{"compound": "AgNd3SiS7", "space_group": "P6_3, no. 173", "method": "r2SCAN", "remark": "4f levels left out", "energy above hull [meV/atom]": 0.0, "density [g/cm³]": 4.95}
{"compound": "IrCdSr3O6", "space_group": "R-3c, no. 167", "method": "r2SCAN", "energy above hull [meV/atom]": 0.0, "cohesive energy [eV/atom]": 5.00, "density [g/cm³]": 7.04, "formation energy with spin-orbit coupling [eV/atom]": -2.228}
{"compound": "Ag2ZnMnO4", "space_group": "P2/m", "method": "r2SCAN+U", "energy above hull [meV/atom]": 0.0, "density [g/cm³]": 6.90}
{"compound": "ZnSr2AsN", "space_group": "P2_1/m, no. 11", "method": "r2SCAN", "energy above hull [meV/atom]": 0.0, "cohesive energy [eV/atom]": 3.54, "density [g/cm³]": 4.84}
{"compound": "AgLa3GeS7", "space_group": "P6_3, no. 173", "method": "r2SCAN", "energy above hull [meV/atom]": 0.0, "cohesive energy [eV/atom]": 5.04, "density [g/cm³]": 4.86, "expt.": "density = 4.966 g/cm³ (hexagonal, X-ray density)"}
{"compound": "AlLi3N2", "space_group": "Ia-3, no. 206", "method": "r2SCAN", "energy above hull [meV/atom]": 0.0, "cohesive energy [eV/atom]": 3.98, "density [g/cm³]": 2.41, "expt.": "density = 2.33 g/cm³ (antifluorite type)"}
{"compound": "Ba2ZnSe3", "space_group": "Pnma", "method": "r2SCAN+rVV10", "energy above hull [meV/atom]": 0.0, "cohesive energy [eV/atom]": 4.26, "density [g/cm³]": 5.42}
{"compound": "N2H9InP2O8", "space_group": "Fdd2", "method": "r2SCAN", "energy above hull [meV/atom]": 0.0, "cohesive energy [eV/atom]": 4.24, "density [g/cm³]": 2.89}
{"compound": "BeZn3Te4", "space_group": "I-42m, no. 121", "method": "r2SCAN+rVV10", "energy above hull [meV/atom]": 6, "cohesive energy [eV/atom]": 2.88, "density [g/cm³]": 5.59, "formation energy with spin-orbit coupling [eV/atom]": -0.500}
{"compound": "VLiCs2O4", "space_group": "Cmc2_1, no. 36", "method": "r2SCAN", "energy above hull [meV/atom]": 0.0, "cohesive energy [eV/atom]": 4.82, "density [g/cm³]": 4.25}
{"compound": "BaLa2O4", "space_group": "Fd-3m", "method": "r2SCAN", "energy above hull [meV/atom]": 22, "cohesive energy [eV/atom]": 6.45, "density [g/cm³]": 5.51}
{"compound": "stibioclaudetite (SbAsO3)", "method": "r2SCAN+rVV10", "energy above hull [meV/atom]": 0.0, "cohesive energy [eV/atom]": 4.27, "density [g/cm³]": 5.12, "formation energy with spin-orbit coupling [eV/atom]": -1.383}